First-principles data

A neutral Se vacancy (next to 4 Sr and 2 Y) in Sr4YSe5 (I4/m) (30-atom cell, from the pure elements) was studied in mBEEF (remark: doubtful: it includes the strain energy of another functional's geometry), where its E_f equals 4.74 eV. Within GGA-PBEsol, the (110) face of FeNi₅ (#47) (t_film = 8.0 Å) is found to have a γ_surf of 2.32 J/m2. A 2D sheet of BiGaSnTe (#160) (1L) was studied in rVV10, where its cleaving energy equals 0.39 J/m2. U₂SbN₂ (#139) was studied in PBEsol+D3(BJ)-ATM, where its electronic DOS in a window of about ±0.2 eV centered on the Fermi energy equals 1.569 states/eV per atom, its spin polarization near the Fermi level equals 96.77 % and its largest on-site spin moment equals 1.141 μ_B. Within PET-OMat-S (machine-learned potential), MnFe₂Ni₃ (#38) is found to have a cell volume per atom of 11.3 Å³ per atom. Within MACE-MPA-0 (machine-learned potential), neutral aluminum on the arsenic site (site 2 of 3) in Al₇P₂As₅ (#119) (vs. pure elements, 70 atoms/cell) is found to have an E_f of 2.58 eV. A neutral Zr vacancy in ZrCoPt2 (P4/mmm) (32-atom cell, from the pure elements) was studied in MACE-MPA-0 (machine-learned potential), where its E_f equals 4.14 eV. The (100) surface of Hf3Al2 (P42/mnm) (15.0 Å film) was studied in HISS, where its computed electronic band gap equals 0.00 eV. Within HSE, the (100) face of RhPdAs (#129) (t_film = 7.7 Å) (remark: doubtful: it includes the strain energy of another functional's geometry) is found to have a γ_surf of 1.38 J/m2. Within CAM-B3LYP, Hf2Sn2S3Se5 (P3m1) is found to have a computed maximum gap around the Fermi energy of 3.603 eV and a computed E_gap (HOMO-LUMO) of 3.603 eV. CuAgZnSnS₄ (#4) was studied in r²SCAN, where its average distance d_avg from Cu to the 4 nearest atoms equals 2.296 Å and its average distance d_avg from Ag to the 4 nearest atoms equals 2.552 Å. Within SCAN+rVV10, a neutral Ti vacancy in SrTi2Nb2O6 (P4/mmm) (44-atom cell) is found to have a computed E_gap (HOMO-LUMO) of 0.000 eV. Within HSE, MnRhCoZn (#216) is found to have an electronic DOS in a window of about ±0.2 eV centered on the Fermi energy of 0.402 states/eV per atom, a spin polarization near the Fermi level of -54.00 % and a largest on-site spin moment of 3.961 μ_B. Within r²SCAN, a neutral vacant titanium site in ZrTiFe₂ (#123) (32-atom supercell) is found to have a maximum host-atom displacement of 0.176 Å. A neutral Sr vacancy in Sr2La4Sn3O2 (I4/mmm) (33-atom cell, from the pure elements) was studied in r²SCAN, where its E_f equals 3.49 eV. HfPtSe3Te (Cm) was studied in r2SCAN+D3(BJ), where its formation enthalpy equals -0.85 eV per atom.